Computed values

orthorhombic MgAl$_3$GeN$_5$ (C222$_1$); r²SCAN; density 3.78 g/cm³; energy above competing phases 44 meV/atom; cohesive energy 5.26 eV/atom
cubic Nb$_6$InSb (Pm$\bar{3}$), (100) face; r²SCAN; surface energy 2.1 J/m²
monoclinic Ni$_2$RuIr$_2$ (C2/m); r2SCAN+rVV10; shear modulus 158 GPa; Young's modulus 408 GPa
tetragonal FeCo$_2$Si$_6$ (I4/mmm), (102) face; r²SCAN; surface energy 1.7 J/m²
hexagonal Hf$_5$Ir$_3$B (P6$_3$/mcm), gap: HSE06, wavelength: 365, period: 100, width: 30, height: 150; Meep, on PBEsol; wire-grid extinction ratio at 365 nm 32.7 dB; wire-grid transmittance at 365 nm 65 %
rhombohedral LiLuO$_2$ (R$\bar{3}$m); HSE06, of the electrons alone, at long wavelengths; birefringence 0.178; refractive index 1.872
hexagonal Mg$_2$Mn(CN$_2$)$_3$ (P6$_3$/mcm); r²SCAN; bulk modulus 105 GPa
tetragonal TlInTe2 (I4/mcm), temperature: 300; Boltzmann equation in r2SCAN+rVV10; mean lattice thermal conductivity at 300 K by the Boltzmann equation in r2SCAN 0.54 W/(m K); lattice thermal conductivity in its worst direction at 300 K by the Boltzmann equation in r2SCAN 0.31 W/(m K); ratio of the best direction's lattice thermal conductivity to the worst's at 300 K by the Boltzmann equation in r2SCAN 3.25; mean width of the phonons, as a share of their frequency, at 300 K by the Boltzmann equation in r2SCAN 6.00 %; share of the lattice thermal conductivity that is tunnelling between modes at 300 K by the Boltzmann equation in r2SCAN 11.41 % [observed: thermal conductivity 0.5 W/(m K) (TlSe type)]
monoclinic Ba$_3$LaO$_4$ (C2/m); r²SCAN; shear modulus 43 GPa; Young's modulus 110 GPa
tetragonal Sr$_2$SnGeO$_6$ (I4/m); HSE06; theoretical band gap 3.1 eV
Na2Li2Zn15 (R-3m), (01-12) surface; r²SCAN; surface energy 0.9 J/m²
Ge31Si (P3m1); r²SCAN; formation energy 0.0 eV per atom